Simulation summary

tetragonal CaIn9La2 (space group P4/mmm), neutral indium vacancy (site 2 of 4), 24 atoms per supercell, pure elements as reference by DFT-HSE06 (remark: doubtful: it includes the strain energy of another functional's geometry) => formation energy 1.46 eV
Cs2AgCuO4 (space group Amm2), neutral Cs vacancy (6-fold site), 32-atom cell, from the pure elements by DFT-r2SCAN => formation energy 4.25 eV
orthorhombic ordered Sn0.125Ge0.625Si0.25 (space group Amm2), neutral germanium vacancy (site 3 of 4), 32 atoms per supercell, pure elements as reference by DFT-HSE06 (remark: doubtful: it includes the strain energy of another functional's geometry) => formation energy 1.81 eV
monoclinic N6YZr5 (space group C2/m), neutral zirconium vacancy (site 2 of 3), 36 atoms per supercell, pure elements as reference by SG4 (remark: doubtful: it includes the strain energy of another functional's geometry) => formation energy 3.74 eV